Computed values

* Cu$_3$KS$_2$ (space group C2/m, no. 12): r2SCAN+rVV10 net spin moment 0.00 μ_B/atom
* TiZrAs$_2$ (space group P4/mmm, no. 123): r2SCAN net spin moment 0.00 μ_B/atom
* CdMgSeS(10-10) (space group P3m1, no. 156): r2SCAN surface energy 0.44 J/m2
* Zr$_9$O$_2$N$_4$ (space group C2/m, no. 12): PBEsol compression modulus 192 GPa
* B2 ZnMn: r2SCAN minimum anti-site pair energy 0.72 eV
* HgTl$_2$SiTe$_4$ (space group I-42m, no. 121): r2SCAN net spin moment 0.00 μ_B/atom
* Cd16Be7MoO24 (space group Pm), (10-1) surface: r2SCAN surface energy 0.73 J/m2
* W$_{31}$K (space group Fm-3m, no. 225), spin polarisation off: r2SCAN density 18.50 g/cc, cohesive energy 7.50 eV per atom, Fermi-level density of states 0.499 per eV per atom